{"compound": "V₂S₃Te", "space_group": "Imm2, no. 44", "method": "DFT (LDA)", "remark": "doubtful: it includes the strain energy of another functional's geometry", "formation energy [eV atom⁻¹]": -1.01}
{"compound": "ScYAlN₃", "space_group": "P3m1, no. 156", "method": "DFT-PBEsol", "formation energy [eV atom⁻¹]": -1.61}
{"compound": "Y₄O₃S₃", "space_group": "P2/m, no. 10", "method": "DFT-PBEsol", "formation energy [eV atom⁻¹]": -2.68}
{"compound": "AuCuCl₂", "space_group": "P3m1, no. 156", "method": "DFT-PBE", "formation energy [eV atom⁻¹]": -0.17}